Computed values

| compound | case | theory | remark | ⟨ICOHP⟩ before modification (intact back bonds to Ni and Si, surface Si receiving 1 added S) [eV] | mean ICOHP of the retained back-bonds between surface Si bound to 1 newly introduced S and its Ni and Si neighbours, following modification [eV] |
|---|---|---|---|---|---|
| (010) face of orthorhombic NiSi (Pnma, b shortest), initially bare, with sulfur adsorbed at an areal density of 10.6 atoms nm⁻² | periodic surface cell, 1.13 nm² in area | r²SCAN+rVV10 | a rebuilt layer, which a real surface needn't reach; from a provisional projection; the starting surface has a lower form | -2.53 | -2.28 |